Simulation summary

| Compound | Symmetry | Case | Method | Remark | Fermi-level DOS per atom [states/(eV atom)] |
|---|---|---|---|---|---|
| RhAl | Pm-3m | free-standing 1.2 nm diameter [110] nanowire, 36 atoms per repeat, as Al18Rh18 | PBEsol on rescaled r2SCAN geometries | a slightly lower magnetic state may exist | 0.710 |
| Au | Fm-3m | free-standing 1.32 nm diameter [100] nanowire, 32 atoms per repeat | PBEsol + non-self-consistent spin-orbit coupling on rescaled r2SCAN geometries | - | 0.340 |
| CoSi | P213 | free-standing 1.1 nm thick (100) film, 20 atomic layers, both faces Co/Si-terminated and cut 1.32 Å above the next Co/Si layer | PBEsol on rescaled r2SCAN geometries | functionals differ widely on its moments | 0.585 |
| TaN | P-6m2 | free-standing 0.75 nm diameter [2-1-10] nanowire, 12 atoms per repeat, as Ta6N6 | PBEsol on rescaled r2SCAN geometries | functionals differ widely on its moments | 0.581 |